Calculated properties

With r2SCAN+rVV10, we obtain for the ligand transfer F* + Sn(acac)2 → acac* + SnF(acac), which hands acac to a top Y atom (originally bonded to 8 F) on YF3(010) (1.66 nm² cell) a zero-point correction to the activation barrier (from an intermediate) of -0.01 eV, a ZPE correction to ETS (referenced to separated reactants) of -0.02 eV, a zero-point correction to the adsorption energy before reaction of -0.01 eV and a reaction ZPE change, ΔZPE_rxn (separated products minus separated reactants) of -0.01 eV.

With r2SCAN+rVV10, we obtain for the reaction O-H* + O-In(OH)2* → (O)2In(OH)* + H2O (condensation; following O-H* + InMe3 → O-InMe2* + CH4 and then O-InMe2* + H2O → O-InMe(OH)* + CH4 and then O-InMe(OH)* + H2O → O-In(OH)2* + CH4; the grafted In is bonded to one O and one OH of the surface) on a-SiO2 (4.1 OH/nm²) (in-plane supercell area of 1.45 nm²) (remark: one patch of a glass that a learned potential made) a ZPE correction to Ea of -0.15 eV and a zero-point correction to ΔE_rxn to the separated products of -0.06 eV.

Calculations on the reaction N-W(NtBu)2(NMe2)* + N2H4 → N-W(NtBu)2(NHNH2)* + HNMe2 (co-reactant's ligand exchange; following N-H* + W(NtBu)2(NMe2)2 → N-W(NtBu)2(NMe2)* + HNMe2; the grafted W is bonded to one NH of the surface) on β-Si3N4(0001) with NH2 at 6.0 × 10¹⁴ cm⁻² and NH at 6.0 × 10¹⁴ cm⁻² (in-plane supercell area of 1.50 nm²) with r2SCAN+rVV10 yield a ZPE(TS) − ZPE(adsorbed reactants) of -0.13 eV, a ZPE contribution to the barrier height measured from the separated reactants of -0.11 eV, a zero-point energy correction to the adsorption energy before reaction of 0.01 eV and a ΔZPVE from isolated reactants to isolated products of 0.02 eV.

With r2SCAN+rVV10, we obtain for the reaction Si3H8(g) + H* → Si2H5* + SiH4(g) (exchange with a surface group; the molecule's Si atom gives one of its own H atoms to the leaving group, and takes the surface's) at a surface Ge atom on H-covered Ge(001)-2×1 (A = 2.56 nm² per surface cell) a difference in zero-point energy between the transition state and the adsorbed state of -0.06 eV, a zero-point vibrational energy (ZPVE) correction to the TS energy, relative to the separated reactants of -0.03 eV, a zero-point energy correction to the adsorption energy before reaction of 0.03 eV and a difference in zero-point energy between the separated products and the separated reactants (products minus reactants) of 0.00 eV.

With r2SCAN+rVV10, we obtain for the ligand transfer F* + SiCl(CH3)3 → Cl* + SiF(CH3)3, which hands Cl to a top Hf atom (originally bonded to 5 F and 3 O) on fluorinated (-111)-oriented slab of monoclinic HfO2 with 18.3 × 10¹⁴ fluorine atoms per cm² (surface area of 1.31 nm² per cell) (remark: the starting site has a lower form; the surface is metastable, as it has a lower form) a ZPVE correction to the activation barrier from the adsorbed state of 0.01 eV, a ZPE correction to ETS (referenced to separated reactants) of 0.05 eV and a zero-point correction to the adsorption energy before reaction of 0.04 eV.

Calculations on the reaction NH2N(CH3)2(g) → NH2* + N(CH3)2* (dissociative adsorption; NH2 goes to the Ga rest atom and N(CH3)2 to the Ga adatom) at an adatom and the nearest rest atom (bare Ga and bare Ga) on bare GaN(0001)-2×2 surface with Ga adatoms (A = 1.05 nm² per surface cell) with r2SCAN+rVV10 yield a difference in zero-point energy between the transition state and the adsorbed state of -0.09 eV, a zero-point vibrational energy (ZPVE) correction to the TS energy, relative to the separated reactants of -0.03 eV, a zero-point energy correction to the adsorption energy before reaction of 0.06 eV and a zero-point energy correction to the reaction energy from the separated reactants to the product of -0.01 eV.

Calculations on the reaction N-H* + TiF4 → N-TiF3* + HF (first ligand exchange) on TiN(111) with a full monolayer of NH in the next-layer N positions (A = 0.93 nm² per surface cell) with r2SCAN+rVV10 (remark: the saddle covers only a later part of the step) yield a ZPVE correction to the barrier height, referenced to the path's starting point of -0.05 eV and a zero-point vibrational energy (ZPVE) correction to the TS energy, relative to the separated reactants of 0.01 eV.

Calculations on the etch step (*Si)2SiBr2 + Br(g) → (*Si)SiBr3 + *Si• (Br• breaking the Si-Si back bond; once the site has reacted with 1 HBr) on silicon (100)-(2×1) with a single hydrogen on each dimer atom (surface area of 1.18 nm² per cell) with r2SCAN+rVV10 (remark: a structure isn't fully relaxed; its electronic state is in doubt) yield a ΔE_ZPE for the forward barrier, taken from the beginning of the path of 0.00 eV.

Calculations on the reaction Ga(CH3)3(g) → Ga(CH3)2* + CH3* (dissociative adsorption) at the two atoms of one dimer (bare As and bare As) on clean InAs(001) beta2(2x4) (top-dimer site, 2.96 nm² simulation cell) with r2SCAN+rVV10 yield a difference in zero-point energy between the transition state and the adsorbed state of 0.00 eV, a zero-point vibrational energy (ZPVE) correction to the TS energy, relative to the separated reactants of 0.03 eV, a zero-point energy correction to the adsorption energy before reaction of 0.04 eV and a zero-point energy correction to the reaction energy from the separated reactants to the product of 0.08 eV.

With r2SCAN+rVV10, we obtain for the reaction O-H* + AlMe3 → O-AlMe2* + CH4 (first ligand exchange) on hydroxylated wz-ZnO(10-10) surface bearing 3.0 terminal and 3.0 bridging OH plus 3.0 H2O per nm² (A = 1.34 nm² per surface cell) a difference in zero-point energy between the transition state and the adsorbed state of -0.10 eV, a zero-point vibrational energy (ZPVE) correction to the TS energy, relative to the separated reactants of -0.03 eV, a zero-point energy correction to the adsorption energy before reaction of 0.07 eV and a difference in zero-point energy between the separated products and the separated reactants (products minus reactants) of 0.03 eV.

Calculations on the reaction NH3 → NH2* + H* (dissociative adsorption) on bare β-Ga2O3(010) (A = 1.37 nm² per surface cell) with r2SCAN+rVV10 yield a difference in zero-point energy between the transition state and the adsorbed state of -0.06 eV, a zero-point vibrational energy (ZPVE) correction to the TS energy, relative to the separated reactants of 0.08 eV, a zero-point energy correction to the adsorption energy before reaction of 0.14 eV and a zero-point energy correction to the reaction energy from the separated reactants to the product of 0.13 eV.

With r2SCAN+rVV10, we obtain for the reaction MoOCl4 → MoOCl3* + Cl* (dissociative adsorption) on Al(111) clean surface (A = 1.10 nm² per surface cell) (remark: a structure isn't fully relaxed; the saddle may be that of another motion) a difference in zero-point energy between the transition state and the adsorbed state of 0.00 eV.

With r2SCAN+rVV10, we obtain for the ligand transfer F* + Si(CH3)3(NMe2) → NMe2* + SiF(CH3)3, which hands NMe2 to a top Zr atom (originally bonded to 5 F and 3 O) on fluorinated (-111)-oriented slab of monoclinic ZrO2 with 18.0 × 10¹⁴ fluorine atoms per cm² (surface area of 1.33 nm² per cell) (remark: the starting site has a lower form; the surface is metastable, as it has a lower form) a ZPVE correction to the activation barrier from the adsorbed state of -0.02 eV, a ZPE correction to ETS (referenced to separated reactants) of -0.02 eV, a zero-point correction to the adsorption energy before reaction of 0 eV and a reaction ZPE change, ΔZPE_rxn (separated products minus separated reactants) of 0.00 eV.

Calculations on the reaction O-H* + NiCp2 → O-Ni(C5H5)* + CpH (first ligand exchange) on hydroxylated α-Al2O3(0001), with 15.3 bridging OH per nm² (1.37 nm² cell) with r2SCAN+rVV10 yield a difference in zero-point energy between the transition state and the adsorbed state of -0.07 eV, a zero-point vibrational energy (ZPVE) correction to the TS energy, relative to the separated reactants of -0.06 eV, a zero-point energy correction to the adsorption energy before reaction of 0.02 eV and a difference in zero-point energy between the separated products and the separated reactants (products minus reactants) of -0.08 eV.

With r2SCAN+rVV10, we obtain for the etch step *RuF2 + *F → RuF3(g) (the Ru is an adatom, and takes F from the terrace) on RuAl(110) at a terrace F density of 4.0 per nm² (surface area of 1.00 nm² per cell) (remark: r2SCAN+rVV10's magnetism here may be an artefact) a ZPE correction to Ea of -0.02 eV.

Calculations on the ligand transfer O* + PF5 → O-PF4* + F*, which hands F to a top Mg atom (originally bonded to 5 O) on MgO(100) at zero adsorbate coverage (surface area of 1.41 nm² per cell) with r2SCAN+rVV10 (remark: the saddle covers only part of the step; the saddle may be that of another motion) yield a ZPVE correction to the activation barrier from the adsorbed state of -0.04 eV and a ZPE correction to ETS (referenced to separated reactants) of 0.01 eV.